Simulation summary

SnPS3, sheet
functional: WC
IP: 5.69 eV

InClBr$_2$ (space group C2), ultrathin sheet, thickness of 3 layers
functional: DFT (LDA)
IP: 7.59 eV

Rb2CuAuCl2Br4 (space group I4/mmm), (100) surface, 7.4 Å film
functional: HISS
IP: 7.02 eV

MgAgInSe$_3$ (space group Cm), (010) surface plane, 6.4 Å thick film
functional: HSE12s
IP: 6.19 eV

RbAuC$_2$ (space group P4/mmm), (110) surface plane, 15.8 Å thick film
functional: HSE12+SOC
IP: 5.40 eV

CdSn$_3$Se$_4$ (space group P4/mmm), (110) surface plane, 5.9 Å thick film
functional: BLYP
IP: 4.00 eV

Cu$_2$ZnO$_3$ (space group Pmmn), (100) surface plane, 3.9 Å thick film
functional: r2SCAN+rVV10
IP: 5.57 eV

Mo$_3$S$_2$Se$_4$ (space group Cm), ultrathin sheet, 1-layer
functional: DFT (r2SCAN)
remark: doubtful
IP: 5.51 eV

Ga$_2$TeS, neutral S-on-Te antisite (S$_{\mathrm{Te}}$) in a sheet, 32-atom supercell
functional: hybrid DFT (HSE06)
remark: doubtful
IP: 6.09 eV

YScInN$_3$ (space group P4/nmm), (001) surface plane, 13.9 Å thick film
functional: TASK
IP: 2.63 eV

InGa$_4$NAs$_4$ (space group Cm), (010) surface plane, 5.9 Å thick film
functional: DFT-PBEsol
IP: 5.22 eV

Cd5SSe4 (space group I-4m2), (100) surface, 6.4 Å film
functional: hybrid DFT (HSE06)
IP: 6.17 eV

BaIrSbO6 (space group P312), (11-20) surface, 5.3 Å film
functional: hybrid DFT (HSE06)
IP: 6.54 eV

PbCd$_3$S$_4$ (space group Cm), (010) surface plane, 6.3 Å thick film
functional: DFT (r2SCAN)
IP: 5.37 eV

Pb$_3$SnS$_4$ (space group P2$_1$/m), (010) surface plane, 10.3 Å thick film
functional: DFT (LDA)
IP: 4.85 eV

Rb2ReI6 (space group Fm-3m), (111) surface, 19.4 Å film
functional: HSE12
remark: not the ground state
IP: 6.30 eV

K$_3$BiO$_4$ (space group P$\bar{1}$), (100) surface plane, 12.1 Å thick film
functional: hybrid DFT (HSE06)
IP: 5.39 eV

Fr$_2$SnI$_4$ (space group I4/mmm), (100) surface plane, 9.2 Å thick film
functional: HISS
IP: 5.27 eV

InGeTe$_3$ (space group P$\bar{3}$1m), ultrathin sheet, thickness of 4 layers
functional: HSE06+D3(BJ)
IP: 5.63 eV

Ta$_3$Zn$_2$N (space group P4$_1$32), (001) surface plane, 5.2 Å thick film
functional: hybrid DFT (HSE06)
IP: 3.88 eV

KMg$_2$Cd$_2$As$_3$ (space group R$\bar{3}$m), (11$\bar{2}$0) surface plane, 11.0 Å thick film
functional: DFT (LDA)
IP: 4.48 eV

CuHgO$_2$ (space group C2/m), (010) surface plane, 9.0 Å thick film
functional: DFT (r2SCAN)
IP: 4.82 eV

TlCO2H, (001)-oriented film, about 9 Å thick
functional: MS0
IP: 6.40 eV

InSiS3, neutral Si-on-In antisite in a sheet, 30-atom cell
functional: v2-sregTM
remark: doubtful
IP: 4.91 eV